First-principles data

SevenNet-0+D3(BJ) (machine-learned potential) predicts that the (0001) facet of low quartz (silica) (7.4 Å film) has a surface energy of 2.43 J/m². Measurements on SiO2 (quartz, P3121) find a mean surface energy of 0.78 J/m² (powder).

r²SCAN predicts that the (001) facet of Li2TiF6 (lithium hexafluorotitanate) [P4_2/mnm, tetragonal] (13.6 Å film) has a surface energy of 0.31 J/m².

SevenNet-0 (machine-learned potential) gives marcasite iron ditelluride (001) (7.7 Å film) a surface energy of 0.86 J/m².

GGA-PBEsol gives PTaC2 (11-20) [R3m, rhombohedral] (9.1 Å film) (remark: doubtful: the cells may differ in a second way, such as a distortion that only some of them made, so their differences needn't come from the stated change) a surface energy of 1.31 J/m².

r²SCAN gives B1 hafnium nitride (001) (9.1 Å film) (remark: doubtful: it includes the strain energy of another functional's geometry) a surface energy of 1.75 J/m².

LAK gives zinc-blende aluminum nitride (110) (15.5 Å film) (remark: doubtful: it includes the strain energy of another functional's geometry) a surface energy of 2.48 J/m².

GGA-PBE gives ZrTaCN (11-20) [R3m, rhombohedral] (9.6 Å film) a surface energy of 2.71 J/m².

r²SCAN+D3(BJ) predicts that the (100) surface of Li2Mg [Cmcm] (7.3 Å film) has a surface energy of 0.75 J/m².

rigid-ion Morse (force field) predicts that the (001) surface of SnGeO4 [P2/c] (7.6 Å film) has a surface energy of 1.99 J/m².

PET-OMat-S (machine-learned potential) gives the (100) facet of NiSi (nickel monosilicide) [Pmmn, orthorhombic] (5.9 Å film) a surface energy of 1.62 J/m².

LDA (VWN) predicts that fcc nickel (111) (4.1 Å film) (remark: doubtful: it includes the strain energy of another functional's geometry) has a surface energy of 2.48 J/m². In experiments on Ni (Fm-3m), the mean surface energy is 2.28 J/m².

GGA-PBE gives the (110) surface of SrCaPCl [P4/mmm] (12.1 Å film) (remark: doubtful: it includes the strain energy of another functional's geometry) a surface energy of 0.28 J/m².